Computed values

Formula & Symmetry & Theory & Shortest interatomic distance d_min [Å] \\
\hline
Ag2CuAl2 & C2/m, monoclinic & PBE & 2.730 \\